Computed values

Calculations on rhombohedral SnV(BO3)2 in R-3 with DFT-r2SCAN yield a shear modulus μ of 88 GPa and a Young's modulus of 225 GPa.

Calculations on orthorhombic Cd2Cr3IrS8 in Pmma with DFT-r2SCAN yield a shear modulus μ of 36 GPa and a Young's modulus of 96 GPa.

Calculations on tetragonal CaEr3Co7Si7 in P4/nmm with DFT-PBEsol yield a shear modulus μ of 80 GPa and a Young's modulus of 192 GPa.

With DFT-r2SCAN, we obtain for tetragonal Cu2Ge2WSe4S4 in P-42m a shear modulus μ of 14 GPa and a Young's modulus of 35 GPa.